First-principles data

fluorine interstitial in the subsurface region of RuAl(100) (Al-terminated), the most weakly bound atom of an adsorbed layer of 5.6 F atoms/nm² (4 per cell), with the others left on the surface, most stable site up to 2.15 Å deep | rev-vdW-DF2 (remark: metastable, as a structure with another adatom moved lies lower) | lowest of the three F normal-mode frequencies in a rigid host 205 cm-1 | middle of the three vibrational frequencies of F (host atoms fixed) 367 cm-1 | highest of the three F normal-mode frequencies in a rigid host 372 cm-1
interstitial Cl in amorphous In-Zn oxide (In:Zn = 1:2), Fermi level at the conduction band minimum, against ½Cl2 | HISS (remark: a learned potential made the glass; not checked against measurements) | site-to-site variation (standard deviation) of ΔHf for the defect with charge -1 0.34 eV